Calculated properties

We ran r²SCAN on strontium dissolved at low concentration in Hf2Si [I4/mcm] (remark: it replaces Hf) and found that its enthalpy of solution at saturation is 3.52 eV and its solute-induced volume change is 12.4 Å³ per solute atom.
We ran r²SCAN on copper dissolved at low concentration in CaPdIn2 [Cmcm] (remark: it replaces Pd) and found that its enthalpy of solution at saturation is 0.15 eV and its solute-induced volume change is -2.4 Å³ per solute atom.
We ran r²SCAN on tellurium dissolved at low concentration in gamma-TiAl [P4/mmm] (remark: it replaces Al) and found that its enthalpy of solution at saturation is 1.37 eV and its solute-induced volume change is 5.9 Å³ per solute atom.
We ran r²SCAN on chromium dissolved at low concentration in Ni3PtSi4 [P2_1/m] (remark: it replaces Ni) and found that its enthalpy of solution at saturation is 0.49 eV, its solute-induced volume change is 2.8 Å³ per solute atom and its magnetic moment of the solute atom is 1.7 μB.
We ran r²SCAN on aluminum dissolved at low concentration in VNiP [Pnma] (remark: it replaces P) and found that its enthalpy of solution at saturation is 1.01 eV and its solute-induced volume change is 3.6 Å³ per solute atom.
When selenium dissolved at low concentration in Pt2Si [I4/mmm] is calculated with r²SCAN (remark: it replaces Si), the enthalpy of solution at saturation is 2.22 eV and the solute-induced volume change is 8.2 Å³ per solute atom.
When selenium dissolved at low concentration in FeSi-type CoSi is calculated with r²SCAN (remark: it replaces Si), the enthalpy of solution at saturation is 2.70 eV and the solute-induced volume change is 4.7 Å³ per solute atom.
When the dilute O(N) defect in η-Mn3N2 is calculated with r²SCAN, the enthalpy of solution at saturation is 0.42 eV and the solute-induced volume change is 2.0 Å³ per solute atom.
We ran r²SCAN on palladium dissolved at low concentration in L10 NiPt (remark: it replaces Pt) and found that its enthalpy of solution at saturation is 0.07 eV, its solute-induced volume change is 0.0 Å³ per solute atom and its magnetic moment of the solute atom is 0.3 μB.
We ran r²SCAN on gallium dissolved at low concentration in TiCoSi [Pnma] (remark: it replaces Si) and found that its enthalpy of solution at saturation is 0.55 eV and its solute-induced volume change is 2.8 Å³ per solute atom.
When gold dissolved at low concentration in ε-W2C is calculated with r²SCAN (remark: it replaces W), the enthalpy of solution at saturation is 2.61 eV and the solute-induced volume change is 4.1 Å³ per solute atom.
We ran r²SCAN on a dilute Sr solute in Ti3NbN4 [Pm-3m] (remark: it replaces Ti) and found that its enthalpy of solution at saturation is 2.81 eV and its solute-induced volume change is 11.8 Å³ per solute atom.
We ran r²SCAN on the dilute Zr(Mo) defect in Mo2N [I4_1/amd] and found that its enthalpy of solution at saturation is 1.10 eV and its solute-induced volume change is 4.6 Å³ per solute atom.
When a dilute Mn solute in ZrCoGa [P-62m] is calculated with r²SCAN (remark: it replaces Ga), the enthalpy of solution at saturation is 0.66 eV, the solute-induced volume change is 1.5 Å³ per solute atom and the magnetic moment of the solute atom is 3.6 μB.
When manganese dissolved at low concentration in V5S4 [I4/m] is calculated with r²SCAN (remark: it replaces V), the enthalpy of solution at saturation is 0.97 eV, the solute-induced volume change is 2.9 Å³ per solute atom and the magnetic moment of the solute atom is 3.4 μB.
We ran r²SCAN on the dilute B(Si) defect in NbSiAs [P4/nmm] and found that its enthalpy of solution at saturation is 1.08 eV and its solute-induced volume change is -8.2 Å³ per solute atom.
We ran r²SCAN on tin dissolved at low concentration in Hf2C [Fd-3m] (remark: it replaces Hf) and found that its enthalpy of solution at saturation is 4.27 eV and its solute-induced volume change is -1.1 Å³ per solute atom.
We ran r²SCAN on sulfur dissolved at low concentration in SrPdSn3 [I4mm] (remark: it replaces Sn) and found that its enthalpy of solution at saturation is 2.37 eV and its solute-induced volume change is -2.2 Å³ per solute atom.
We ran r2SCAN+rVV10 on copper dissolved at low concentration in orthorhombic PdSe2 (remark: it replaces Pd) and found that its enthalpy of solution at saturation is 0.29 eV, its solute-induced volume change is -1.8 Å³ per solute atom and its magnetic moment of the solute atom is 0.2 μB.
When a dilute Zr solute in D019 WCo3 [P63/mmc] is calculated with r²SCAN (remark: it replaces W), the enthalpy of solution at saturation is 0.55 eV and the solute-induced volume change is 5.4 Å³ per solute atom.
When phosphorus dissolved at low concentration in B1 ScS is calculated with r²SCAN (remark: it replaces S), the enthalpy of solution at saturation is 0.05 eV and the solute-induced volume change is 3.2 Å³ per solute atom.
We ran r²SCAN on manganese dissolved at low concentration in HfCoSi [Pnma] (remark: it replaces Co) and found that its enthalpy of solution at saturation is 0.34 eV, its solute-induced volume change is 2.8 Å³ per solute atom and its magnetic moment of the solute atom is -2.5 μB.
We ran r²SCAN on scandium dissolved at low concentration in Ba2IrO4 [I4/mmm] (remark: it replaces Ir) and found that its enthalpy of solution at saturation is -0.53 eV and its solute-induced volume change is 5.7 Å³ per solute atom.
We ran r²SCAN on a dilute Sn solute in V2AlC MAX phase [P63/mmc] (remark: it replaces Al) and found that its enthalpy of solution at saturation is 0.07 eV and its solute-induced volume change is 4.2 Å³ per solute atom.